First-principles data

Formula	Symmetry	Case	lab value	Functional	Result
GaAl4N2As3	I-4m2	-	-	GGA-PBEsol	shear modulus (VRH average) 51.00 GPa; VRH-averaged elastic modulus E 131.3 GPa; elastic stiffness coefficient c<sub>11</sub> 182.7 GPa; elastic stiffness coefficient c<sub>12</sub> 61.21 GPa; elastic stiffness coefficient c<sub>13</sub> 76.78 GPa
Sr<sub>2</sub>AlNbO<sub>6</sub>	Fm-3m, no. 225	biaxially strained by +3% in the (001) plane	-	M06-2X	calculated direct band gap 7.768 eV
VN	I41md	-	VN (B1, Fm-3m): bulk modulus = 268 GPa (film on MgO substrate, may not reflect bulk value)	r2SCAN meta-GGA	K<sub>0</sub> 356 GPa
In<sub>2</sub>Ga<sub>5</sub>PSb<sub>6</sub>	R3m, no. 160	under 1 GPa pressure	-	PET-OMAD-S (machine-learned potential)	average volume per atom 28.4 Å³/atom